First-principles data

When Hf(MeCp)2Me(OMe) adsorbed on β-Si3N4(0001) with 6.0 F and 6.0 NH per nm² (not dissociated, surface concentration 0.67E14 cm-2) is calculated with rev-vdW-DF2//r2SCAN+rVV10 (remark: not checked against measurements), the adsorption energy (negative if bound) is -0.60 eV.